{"formula": "ZnSnO3", "sg": "C2/m", "xc": "PBEsol", "electron effective mass [m_0]": 0.17}
{"formula": "phosphorus pentafluoride", "sg": "P6₃/mmc, no. 194", "xc": "r²SCAN+D3(BJ)", "density [g cm⁻³]": 2.811, "mean NN distance [Å]": 1.557, "⟨dNN⟩ (P site, 5-fold coordination) [Å]": 1.561}
{"formula": "MgInAlO4", "sg": "Imma", "xc": "BLYP", "electron effective mass [m_0]": 0.29}
{"formula": "Ru4SiPb", "sg": "P-6m2", "xc": "r2SCAN", "net magnetization [μ_B/atom]": 0.47}
{"formula": "manganese(II,III) oxide", "sg": "Fdd2, no. 43", "case": "-0.8% [001] uniaxial strain", "xc": "optB88-vdW", "largest on-site spin moment [μ_B]": 4.163, "experiment": "unstrained Mn3O4 (hausmannite, I41/amd): ordered moment = 3.64 μB (for Mn, 4.7 K, octahedral B site)"}
{"formula": "Hf₂CaBaO₆", "sg": "P4/mmm, no. 123", "case": "fixed BaCaTi₂O₆ cell", "xc": "AM05", "remark": "doubtful", "harmonic average of the effective mass of holes over crystal directions [m_0]": 1.167}
{"formula": "BaSrHf2O6", "sg": "P4/mmm", "xc": "r2SCAN", "GH [GPa]": 110.0, "modulus of elasticity (Hill average) [GPa]": 273.6, "polycrystalline Poisson's ratio ν (Hill average)": 0.244, "longitudinal acoustic velocity (polycrystalline average) [km s⁻¹]": 6.384, "polycrystalline transverse sound velocity [km s⁻¹]": 3.716}
{"formula": "Cd₂SeS", "sg": "P6₃mc, no. 186", "xc": "HSE06@PBE", "calculated band gap [eV]": 1.58}